DFT results

Within DFT (r2SCAN), SnVO4 (Cmmm) is found to have a density of 5.92 g/cm³, an energy above competing phases of 43 meV/atom and a cohesive energy of 5.43 eV/atom.